When a surface Al atom (bonded to F and 4 O, and to As of the adsorbate; 1.8 Å below the adsorbate-free surface's top heavy atom) beside intact adsorbed AsH3 on amorphous Al₂O₃ with 7.2 F atoms/nm² (coverage 0.90 per nm²) is calculated with r²SCAN+rVV10 (remark: one small patch, and a learned potential made the glass; the surface is metastable, as it has a lower form), the Al-F bond distance is 1.82 Å, the shortest Al–O bond length is 1.83 Å, the maximum Al–O bond length is 2.03 Å and the surface–adsorbate Al–As bond length is 2.66 Å.